the gas-phase reaction BH(NMe2)2 → B(NMe2)2 + H was studied in PBE0-D3(BJ), where its B-H distance to the leaving ligand in the reactant equals 1.202 Å, its total Wiberg-Mayer bond order to the leaving ligand equals 0.95, its relaxed force constant of the bond that breaks equals 356 N/m, its Bader charge on the leaving ligand in the reactant equals -0.64 e and its electronic dissociation energy to unrelaxed fragments equals 449 kJ/mol. the gas-phase reaction BHEt2 → BEt2 + H was studied in PBE0-D3(BJ), where its B-H distance to the leaving ligand in the reactant equals 1.205 Å, its total Wiberg-Mayer bond order to the leaving ligand equals 0.96, its relaxed force constant of the bond that breaks equals 352 N/m, its Bader charge on the leaving ligand in the reactant equals -0.64 e and its electronic dissociation energy to unrelaxed fragments equals 439 kJ/mol.